Calculations on Ba3Fe3Si2TaO14 (space group P321) (spins up-up-down) with PBEsol+U yield a largest on-site spin moment of 3.698 Bohr magnetons and an energy relative to the FM-initialized state of -32.06 meV per Fe atom.
Calculations on Gd2MoO6 (space group I-42m) (at 16 GPa) with DFT (r2SCAN) yield a largest on-site spin moment of 6.744 Bohr magnetons.
Calculations on H6VO3F3 (space group R3m) with hybrid DFT (HSE06) yield a largest on-site spin moment of 1.873 Bohr magnetons and an optical transition energy (median) of 15.78 eV.
Calculations on Ba2UMnO6 (space group Fm-3m) with DFT (r2SCAN) yield a largest on-site spin moment of 4.381 Bohr magnetons.